HSE06 hybrid DFT predicts that Er2O2S [P-3m1] has a net magnetic moment μ of 1.2 μB/atom.